{"formula": "platinum silicide (110) surface", "sg": "Pnma, orthorhombic", "case": "outer planes as cut: Si/Si/Pt2/Si at depths of 0.0/0.4/1.0/1.5 Å, axes: 5.7 × 3.6 × 6.0 Å", "xc": "RPBE//rev-vdW-DF2", "remark": "not checked against measurements", "electron work function [eV]": 4.60, "expt.": "PtSi (Pnma): work function 4.97 eV"}
{"formula": "non-crystalline In–Ga–Zn oxide with [In]:[Ga]:[Zn] = 1:3:2", "case": "O atom (bonded to 2 In and 2 Ga; to 1 In and 2 Ga without the defect; 3.92 Å from the defect) at an O vacancy holding one H (charge +1; as H on metal; the missing O was bonded to 3 Ga; nearest metals Ga at 1.7 Å, Ga at 2.0 Å, Ga at 2.2 Å, Ga at 3.5 Å and Ga at 3.5 Å)", "xc": "LAK on r2SCAN geometries", "remark": "such values missed their lab check; a learned potential made the glass", "¹⁷O quadrupolar coupling constant C_Q [MHz]": 2.06}
{"formula": "bare ruthenium(0001)", "case": "reaction [CHO2]* + HfCp(NMe2)3 → NMe2* + [CHO2]Hf(C5H5)(NMe2)2* (HfCp(NMe2)3 = (cyclopentadienyl)tris(dimethylamido)hafnium) at a full inhibitor layer of HCOOH (bound by HCOOH → CHO2* + ½ H2; 7.6 per nm²), less one molecule per cell,, 1.57 nm² surface unit cell, gas-phase pressure of 10 Pa", "xc": "transition-state theory on optB88-vdW//r2SCAN+rVV10", "remark": "not checked against measurements; with estimated vibrations", "log10 of the net turnover frequency in s⁻¹ at 150 °C, neglecting competing reactions": -21.8, "log10 of the net turnover frequency in s⁻¹ at 250 °C, neglecting competing reactions": -19.0, "log10 of the net turnover frequency in s⁻¹ at 350 °C, neglecting competing reactions": -17.0}
{"formula": "reaction Mo((CH3)3CN)2(N(CH3)2)2* + O* → Mo(CH3C(CH2)(CH3)N)((CH3)3CN)(N(CH3)2)2* + OH* on Mo(110) precovered with 9.1 O per nm²", "case": "slab cell with a surface area of 1.75 nm²", "xc": "RPBE//rev-vdW-DF2", "remark": "the clean surface's cell may differ in width", "ΔE_TS relative to the clean surface (gas-phase reference for both) [eV]": 2.92}
{"formula": "reaction CoCp(CO)2(g) + 3 SiH2Cl2(g) → CoSi2(s) + SiCl2(g) + 5/2 C2H2(g) + 2 CO(g) + H2(g) + 4 HCl(g)", "xc": "RPBE//rev-vdW-DF2", "remark": "this method missed its lab check, putting depositions too far uphill", "ΔE_elec of reaction [eV]": 9.26, "reaction Gibbs energy at 200 °C with all gaseous species at partial pressures of 1 bar [eV]": 4.41, "reaction Gibbs energy at 300 °C with all gaseous species at partial pressures of 1 bar [eV]": 3.50, "reaction Gibbs energy at 400 °C with all gaseous species at partial pressures of 1 bar [eV]": 2.58}
{"formula": "C in place of O at the 180° domain wall on (010) in polar orthorhombic (Pca21) Hf0.5Zr0.5O2", "case": "with the tetragonal pattern reversed and the polar layers in register, which is locally Pbca, cations ordered in planes that alternate along c, charge -2, defect at (0.25, 0.75, 0.25) of the non-polar parent's cell, 3-fold O site, one defect per 53 Å² of wall", "xc": "r2SCAN+rVV10", "shortest C bond length at the most stable site at the domain wall [Å]": 2.04, "QTAIM (Bader) net charge of C at its lowest-energy position at the domain wall [e]": -1.84, "distance from C to its nearest bonded neighbour in the preferred domain [Å]": 2.09, "Q_B(C), lower-energy domain [e]": -1.89}
{"formula": "SiO₂ (amorphous, 4.1 surface OH per nm²)", "case": "C atom (in C9H24HfN3; bonded to 3 H and N; one of 3 alike) of the adsorbed product of the step O-H* + Hf(NEtMe)4 → O-Hf(NEtMe)3* + HNEtMe, 0.69 nm⁻² coverage", "xc": "r2SCAN ΔSCF on r2SCAN+rVV10 geometries", "remark": "not checked against measurements; one small patch, and a learned potential made the glass; the surface is metastable, as it has a lower form; the product may have lower forms", "change in C 1s binding energy from its value for C bonded to 3 H and one N in tetrakis(ethylmethylamido)hafnium(IV) vapour [eV]": 0.38, "initial-state contribution to the C 1s core-level shift relative to C bonded to 3 H and N in gas-phase Hf(NEtMe)4 [eV]": 0.75, "screening part of the C 1s CLS (ref. C bonded to 3 H and N in TEMAH gas) [eV]": -0.37}
{"formula": "a Si dangling bond (backed by two O and one Si) near the interface of SiO2 on Si(111)", "case": "1.4 Å into the amorphous SiO2 from interface 1, total charge 0, reaction: Si• + H2 → Si-H + H", "xc": "r2SCAN+rVV10", "remark": "one path at one site in one model; the released atom ends up bonded, not free; an end point may not be fully relaxed; the same calculation in HSE06 missed its lab check", "initial-state energy, E_IS, with the lone neutral dangling bond and H₂ in the gas phase as the energy zero [eV]": -0.03, "energy of the separated products relative to the separated reactants [eV]": 0.81}
{"formula": "pristine NiAl (110) facet", "case": "Hf atom (bonded to 4 N, and to Ni of the surface) of intact adsorbed Hf(NMe2)4, 1.08 nm⁻² coverage", "xc": "r2SCAN ΔSCF on r2SCAN+rVV10 geometries", "remark": "its lab check passed, but had no case like this; its calibration, in a metal, may not carry over; less sure for a transition metal in a compound", "Hf 4f7/2 XPS peak position on a Fermi-referenced binding-energy scale calibrated with one measured line [eV]": 15.54}
{"formula": "amorphous In-Zn oxide (In:Zn = 2:1)", "case": "O atom (bonded to 1 In and 3 Zn; 2.58 Å from the defect) at an O vacancy holding one H (charge +1; as H on metal; the missing O was bonded to 3 In and 1 Zn; nearest metals Zn at 2.2 Å, In at 2.2 Å, In at 2.3 Å, In at 2.3 Å and Zn at 3.4 Å)", "xc": "r²SCAN", "remark": "not checked against measurements; a learned potential made the glass; without the cell's charged background, about 0.2 eV higher per unit of positive charge; with the core hole its sign may differ", "O 1s binding energy shift in the initial-state approximation, relative to the O mean in the pristine film [eV]": -0.14, "initial-state chemical shift of the O 1s XPS binding energy from the same atom's defect-free value [eV]": 0.32}
{"formula": "non-crystalline Ga₂O₃", "case": "Ga atom (bonded to 4 O; 2.39 Å from the defect) at interstitial H (charge +1; as a hydroxyl; nearest metals Ga at 2.4 Å, Ga at 2.5 Å, Ga at 2.7 Å, Ga at 3.1 Å and Ga at 3.3 Å)", "xc": "r²SCAN", "remark": "not checked against measurements; a learned potential made the glass; includes a lasting rearrangement of the glass; without the cell's charged background, about 0.2 eV higher per unit of positive charge; with the core hole its sign may differ", "Ga 1s binding energy shift in the initial-state approximation, relative to the Ga mean in the pristine film [eV]": 0.06, "initial-state chemical shift of the Ga 1s XPS binding energy from the same atom's defect-free value [eV]": 0.23}
{"formula": "gas-phase reaction InBr3(SMe2) → InBr3 + Me2S", "xc": "ωB97M(2)//PBE0-D3(BJ)", "remark": "this method missed its lab check", "bond strength as the dissociation enthalpy at T = 298 K [kJ/mol]": 105.6}
{"formula": "GaCl adsorbed on the clean Cu(111) surface", "case": "undissociated, 1.14 molecules/nm²", "xc": "RPBE", "remark": "the same calculation in r2SCAN+rVV10 missed its lab check", "E_ads (negative for stable adsorption) [eV]": -0.95}
{"formula": "vacuum-separated HfO₂ (110) slab containing 3 cation planes and constructed from the cubic structure (space group Fm-3m)", "case": "clean surface, symmetry-constrained", "xc": "r2SCAN on r2SCAN+rVV10 geometries", "remark": "not checked against measurements", "parent-crystal ΔE vs. bulk monoclinic (P21/c) [meV per cation]": 233.2}
{"formula": "Si₄₄N₆₂H₂₆ model of a-SiN:H with 20% hydrogen content", "case": "one N2 molecule, one supercell's bottleneck, ring window of 7 Si + 7 N atoms, centered 1.82 Å from the nearest atom of the guest-free host, minimum contact distance d(N–H) = 2.21 Å", "xc": "r2SCAN on r2SCAN+rVV10 geometries", "remark": "not checked against measurements; the glass is a bond-switching model; for the intact gas, which may also react with the glass", "activation energy for permeation, from the gas phase to the top of the easiest path through the glass [eV]": 3.22, "E_TS − E_min for diffusion (TS: highest point of the easiest path through the glass, min: lowest-energy site) [eV]": 2.49}
{"formula": "the gas-phase dissociative ionization e⁻ + ZrCl2(OtBu) → ZrCl2⁺ + OtBu + 2 e⁻", "xc": "B2GP-PLYP-D3(BJ)//ωB97X-D3(BJ)", "remark": "not checked against measurements", "0 K thermochemical threshold energy [eV]": 12.79}
{"formula": "TiN(100) (clean surface)", "case": "reaction EtSH → SEt* + H* (by S-H scission, with the H going to the surface's N; EtSH = ethanethiol), 1.16 nm² surface unit cell, gas-phase pressure of 10 Pa", "xc": "transition-state theory on optB88-vdW//r2SCAN+rVV10", "remark": "r2SCAN+rVV10 missed its lab check on sticking probabilities; the product can fall back, so it assumes a further step that takes 1 s; with estimated vibrations", "log10 of the net turnover frequency in s⁻¹ at 150 °C, neglecting competing reactions": -3.9, "log10 of the net turnover frequency in s⁻¹ at 250 °C, neglecting competing reactions": -5.6, "log10 of the net turnover frequency in s⁻¹ at 350 °C, neglecting competing reactions": -6.7, "log10 of the net turnover frequency in s⁻¹ at 450 °C, neglecting competing reactions": -7.5}
{"formula": "Pca2₁ HfO₂ with 3.12% Ba on cation sites, compensated by vacancies on 1.56% of O sites", "case": "(111) film, in-plane biaxial strain -1%, a single quasi-random Hf₃₁BaO₆₃ configuration", "xc": "r2SCAN+rVV10", "Born effective charge Z* of Ba (average) [e]": 2.87, "Born effective charge Z* of Hf (average) [e]": 5.18, "Born effective charge Z* of O (average) [e]": -2.60}
{"formula": "hydrogenated amorphous silicon carbide (a-SiC:H, 42 at.% H, Si₄₀C₄₄H₆₀ cell)", "case": "one H2 molecule, at the limiting constriction of one model cell, a ring with 12 Si and 12 C, centered 1.54 Å from the closest atom of the gas-free glass, tightest contact H–H at 1.50 Å", "xc": "rev-vdW-DF2 on r2SCAN+rVV10 geometries", "remark": "not checked against measurements; the glass is a bond-switching model", "activation energy for permeation, from the gas phase to the top of the easiest path through the glass [eV]": 0.89, "E_TS − E_min for diffusion (TS: highest point of the easiest path through the glass, min: lowest-energy site) [eV]": 0.90}
{"formula": "dissociation of adsorbed CHCHC into CHCC* and H* on Al-terminated Al₃Ta(110)", "xc": "rev-vdW-DF2", "remark": "not checked against measurements", "reaction energy at infinite separation of the adsorbed species [eV]": 0.34}
{"formula": "AlMe3 adsorbed on hydroxylated bixbyite In2O3(111), with 3.4 bridging OH per nm²", "case": "undissociated, 0.56 molecules/nm²", "xc": "RPA+rSE@PBEsol//r2SCAN+rVV10", "remark": "not checked against measurements; counts from the monomer, though the vapour can be largely dimers; at best metastable, as a reacted form is lower in r2SCAN+rVV10", "E_ads (negative for stable adsorption) [eV]": -2.00}
{"formula": "non-crystalline In–Ga–Zn oxide with [In]:[Ga]:[Zn] = 2:2:1", "case": "O atom (neighbours In at 2.08 Å (which has 6 O), In at 2.13 Å (5 O), In at 2.14 Å (6 O), In at 2.55 Å (6 O); 2.46 Å from the defect) at interstitial H (charge -1; as H on metal; nearest metals In at 1.9 Å, In at 2.0 Å, Ga at 2.8 Å, Ga at 3.0 Å and In at 3.3 Å)", "xc": "LAK ΔSCF on r2SCAN geometries", "remark": "not checked against measurements; a learned potential made the glass; usually not the lowest form at this charge; without the cell's charged background, about 0.2 eV higher per unit of positive charge", "O 1s XPS binding energy shift vs. the mean over O atoms in the defect-free film [eV]": -0.81}
{"formula": "an isolated pair of neutral As and Bi atoms", "case": "lowest electronic state found, head-on collision, by centre-of-mass energy", "xc": "scalar-relativistic ωB97M-V", "remark": "not checked against measurements", "classical turning point at 300 eV [Å]": 0.950, "classical turning point at 1000 eV [Å]": 0.705, "classical turning point at 3000 eV [Å]": 0.514}
{"formula": "silicon", "case": "Ca_Si center", "xc": "r2SCAN with HSE06 band edges", "remark": "a charge may not be stable; not converged with the cell's size", "(2+/+) thermodynamic transition level above the valence band edge [eV]": 0.02, "(2+/+) thermodynamic transition level below the conduction band edge [eV]": 1.12, "(+/0) thermodynamic transition level above the valence band edge [eV]": 0.53, "(+/0) thermodynamic transition level below the conduction band edge [eV]": 0.61, "(0/-) thermodynamic transition level above the valence band edge [eV]": 0.68, "(0/-) thermodynamic transition level below the conduction band edge [eV]": 0.46}
{"formula": "the gas-phase dissociative electron attachment e⁻ + MgHEt → MgEt + H⁻", "xc": "CCSD(T)//ωB97X-D3(BJ)", "remark": "not checked against measurements", "0 K thermochemical threshold energy [eV]": 2.23}
{"formula": "(111) face of bare silver", "case": "ordered monolayer of the thiol C18H38S (R-SH → RS* + ½ H2, R = octadecyl)", "xc": "r2SCAN+rVV10 on rev-vdW-DF2 geometries", "remark": "not checked against measurements; without the metal adatoms that real thiolates bind; a small difference, which magnifies errors", "ΔE per added molecule (3.97 → 4.63 molecules/nm², ΔE < 0 favorable) [eV]": -2.2, "ΔE per added molecule (4.63 → 5.56 molecules/nm², ΔE < 0 favorable) [eV]": -2.2}
{"formula": "CaIn", "sg": "I4/mmm, tetragonal", "case": "structure optimized with r2SCAN", "xc": "GGA-PBEsol", "average Fermi velocity [×10⁵ m/s]": 6.32}
{"formula": "hydroxylated monoclinic ZrO2(-111), with 4.5 bridging OH per nm²", "case": "reaction O-H* + Ru(tmm)(CO)3 → O-Ru(CO)3(tmm·H)* (Ru(tmm)(CO)3 = tricarbonyl(trimethylenemethane)ruthenium) at a full inhibitor layer of 3-hexyne (bound by hexyne + H* → C6H11*; 3.0 per nm²), less one molecule per cell,, 1.33 nm² cell, gas at 10 Pa", "xc": "transition-state theory on r2SCAN+rVV10", "remark": "not checked against measurements; the reference layer relaxed to a lower form; with estimated vibrations", "Arrhenius activation energy at 250 °C, relative to the adsorbed state [eV]": 1.48, "log10 of the pre-exponential factor for the reaction from the adsorbed state in s⁻¹ at 250 °C": 13.1, "base-10 logarithm of the unimolecular rate constant from the adsorbed state in s⁻¹ at 250 °C": -1.2, "log10 k_r (reverse reaction, k_r in s⁻¹) at 250 °C": 0.7, "log10 of the forward rate per site in s⁻¹ at 250 °C, ignoring the reverse reaction": -9.4}
{"formula": "gas-phase dissociative ionization e⁻ + ZrF4(OMe2) → ZrF4 + Me2O⁺ + 2 e⁻", "xc": "B2GP-PLYP-D3(BJ)//ωB97X-D3(BJ)", "remark": "not checked against measurements", "0 K thermochemical threshold energy [eV]": 10.75}
{"formula": "gaseous FeI(CO)2", "case": "name: dicarbonyliodoiron", "xc": "ωB97M-V//ωB97X-D3(BJ)", "remark": "not checked against measurements", "IE_v [eV]": 8.16, "adiabatic ionization potential [eV]": 7.74}
{"formula": "alpha-Si3N4", "sg": "P31c", "case": "interstitial Al", "xc": "r2SCAN with HSE06 band edges", "remark": "a lower state may be missing; the guest may have taken a host atom's site; the host's gap may be too narrow", "(-/2-) thermodynamic transition level above the valence band edge [eV]": 4.76, "(-/2-) thermodynamic transition level below the conduction band edge [eV]": 1.38}
{"formula": "SiCl₃OCH(CH₂N(CH₃)₂)(CH₃)_ad → dmap_ad + SiCl₃_ad at the (100) surface of Ni₂Si (δ phase, Ni-terminated, b < a < c)", "case": "dmap: 1-dimethylamino-2-propoxide", "xc": "RPBE//rev-vdW-DF2", "remark": "it probably has a faster way to split; DFT didn't follow the whole path", "reaction barrier measured from the adsorbed reactant [eV]": 1.22, "apparent activation energy relative to the gas-phase reactant [eV]": 1.24}